We ran GGA-PBEsol on ordered In0.75Ga0.25As0.5Sb0.5 (Fmm2, #42) (-0.75% biaxial strain in the (001) plane) and found that its unit cell dimension a is 8.665 Å, its cell length b is 8.710 Å, its lattice parameter c is 12.48 Å, its density is 5.692 g/cm3, its mean distance to the closest neighbouring atom is 2.591 Å and its minimum first-shell distance around In is 2.647 Å.
When Ba3Sr5Ti8O24 (P4/mmm) is calculated with BLYP, the computed minimum vertical band gap is 1.876 eV.